Compound  Symmetry  Case  Method  Remark  Result
(11-20)-oriented IrMgRbCl6 surface  P312, no. 149  6.3-Å-thick slab  HSEsol+SOC  -  calculated electronic band gap 2.32 eV
HfSSe  C2/m, no. 12  nanosheet, N = 2 layers  r²SCAN  -  hole effective mass (harmonic mean over directions) 0.213 m_e
WZn2MnO6  R3, no. 146  Bi substituting for Mn, 1/4 substitution  r²SCAN  not the ground state  net μ_spin per cell 14 Bohr magnetons; largest atomic spin magnetic moment 4.244 Bohr magnetons
MnHf2Ba3O9  P-3m1, no. 164  -  PBEsol  -  formation enthalpy -3.13 eV/atom
Rh3Ti2  -  (001) surface slab, around 8 Å in thickness  HSE06  -  calculated electronic band gap 0.00 eV
Cu3CaSi3GeO12  R-3, no. 148  -  r²SCAN  -  hole effective mass (harmonic mean over directions) 4.340 m_e; isotropic shear modulus μ (Hill approximation) 172.5 GPa; E_Hill 425.3 GPa; largest atomic spin magnetic moment 0.688 Bohr magnetons; CaCu3Ge4O12–CaCu3Si4O12 mixing energy (Im-3 endmembers as reference) 5.983 meV per atom; isotropic Poisson ratio (VRH) 0.233
ZrHf3N2  P-3m1, no. 164  F substituting for N (next to 6 Hf), 1/12 substitution  r²SCAN+rVV10  -  ΔE_sub 0.56 eV
(1 0 0)-oriented Ga3AgBa surface  I4mm, no. 107  9.0-Å-thick slab  r²SCAN+D3(BJ)-ATM  -  WF 3.38 eV
CdGa4Sb4S  R3m  -  r²SCAN  -  cell volume per atom 28.2 A^3/atom
(10-11)-oriented ThNa2P2 surface  P-3m1, no. 164  10.1-Å-thick slab  HSEsol  -  calculated direct band gap 1.816 eV
(0 0 1)-oriented Al2PdPt8 surface  C2/m, no. 12  11.9-Å-thick slab  TM  -  density of states within about 0.2 eV of the Fermi energy 0.846 states/eV per atom
GaZn2La3  Cmmm, no. 65  neutral La monovacancy (next to 4 Ga and 4 Zn), 24-atom host supercell  r²SCAN  -  density of states within about 0.4 eV of the Fermi energy 0.951 states/eV per atom